formula, space group, case, theory, remark, E_surf [J/m^2]
AgAl, "P4/mmm, no. 123", "(1 0 0) facet, slab thickness = 10.0 Å", vdW-DF, doubtful: it includes the strain energy of another functional's geometry, 0.80
Ag5Al, "P-62m, no. 189", "(10-10) facet, slab thickness = 12.8 Å", EAM (force field), -, 1.09
ordered PbSe0.5Te0.5, "I41/amd, no. 141", "(1 0 1) facet, slab thickness = 11.2 Å", r²SCAN, -, 0.24
FeCu8, "I4/mmm, no. 139", "(1 0 0) facet, slab thickness = 7.6 Å", r²SCAN, not the ground state, 1.83
Cs2BaCd2O4, "C2/m, no. 12", "(0 1 0) facet, slab thickness = 7.9 Å", HSE, -, 0.39
RbScTe2, P63/mmc, "(11-20) surface, 8.5 Å film", r²SCAN, -, 0.34
Ca3Pd2In3Ge, "P-62m, no. 189", "(10-10) facet, slab thickness = 13.1 Å", HSE12s, doubtful: it includes the strain energy of another functional's geometry, 0.83
RbAuCdS2, "Pcca, no. 54", "(0 0 1) facet, slab thickness = 10.4 Å", PET-MAD-S 1.6 (machine-learned potential), -, 0.57
Cu2HgSiS3Se, Cm, "(010) surface, 3.9 Å film", HSE, -, 0.37
BaPt2GeBi, "P21/m, no. 11", "(0 1 0) facet, slab thickness = 9.3 Å", r²SCAN, -, 0.65
IrIn3, "Pnma, no. 62", "(1 1 0) facet, slab thickness = 11.1 Å", GGA-PBEsol, -, 0.96
TiNb, "I4/mmm, no. 139", "(1 1 0) facet, slab thickness = 8.2 Å", r²SCAN, -, 2.02
Ni2AuSn, "I4/mmm, no. 139", "(1 0 1) facet, slab thickness = 13.2 Å", PET-OMat-S (machine-learned potential), -, 0.94
Si3CGe2, P3m1, "(11-20) surface, 5.5 Å film", PET-OMAD-S (machine-learned potential), -, 0.85
V7Ru5, Cmmm, "(010) surface, 6.3 Å film", GGA-PBEsol, -, 2.78
La3FeC3, "Cmcm, no. 63", "(1 0 0) facet, slab thickness = 8.6 Å", PET-OMat-S (machine-learned potential), -, 1.04
BaLaAu4, "P6/mmm, no. 191", "(11-20) facet, slab thickness = 9.5 Å", HISS, doubtful: it includes the strain energy of another functional's geometry, 0.82
Ti5Mo3, "P4/mmm, no. 123", "(1 1 0) facet, slab thickness = 11.2 Å", PET-OMAD-S (machine-learned potential), -, 2.06
KLiCu2Cl4, "I222, no. 23", "(1 0 0) facet, slab thickness = 12.7 Å", TM, doubtful: it includes the strain energy of another functional's geometry, 0.42
CaPtAs, P-6m2, "(11-20) surface, 6.3 Å film", DFT-LDA, doubtful: it includes the strain energy of another functional's geometry, 1.22
Ta4GeSi, P4/mcc, "(101) surface, 5.9 Å film", r²SCAN, -, 2.54
TaRh6Pt5, "Cmmm, no. 65", "(0 1 0) facet, slab thickness = 11.6 Å", DFT-LDA, doubtful: it includes the strain energy of another functional's geometry, 2.71
Pt3Al2, "P63/mmc, no. 194", "(10-10) facet, slab thickness = 9.3 Å", HSE, doubtful: it includes the strain energy of another functional's geometry, 1.76
hexagonal magnesium diboride, -, "(10-11) facet, slab thickness = 6.3 Å", r²SCAN, -, 2.04